ordered Cd0.25Hg0.25Mg0.5S0.25Se0.75 [Cm] by DFT (PBEsol) → enthalpy of formation -0.81 eV atom⁻¹
AlCu2GaZn [Fmm2] by SevenNet-l3i5 (machine-learned potential) → enthalpy of formation -0.13 eV atom⁻¹